Computed values

ordered Na₄Sn₀.₅Ge₀.₅O₃ in #1 / GGA-PBE (remark: doubtful: it includes the strain energy of another functional's geometry) / formation energy referenced to the P1 phases of Na₄SnO₃ and Na₄GeO₃ 1.536 meV per atom